Simulation summary

La₆LuScO₂ (Fm3̄m, no. 225)
functional: rev-vdW-DF2
remark: doubtful: it includes the strain energy of another functional's geometry
formation energy per atom: -1.23 eV/atom

W₂V₂CN₃ (Pm, no. 6)
functional: MS-B86bl
remark: doubtful: it includes the strain energy of another functional's geometry
formation energy per atom: -0.29 eV/atom

HfTa₂VC₂ (Pm, no. 6)
functional: DFT (r2SCAN)
formation energy per atom: -0.63 eV/atom

InGa₂As₂Sb (Cm, no. 8)
functional: hybrid DFT (HSE06)
formation energy per atom: -0.30 eV/atom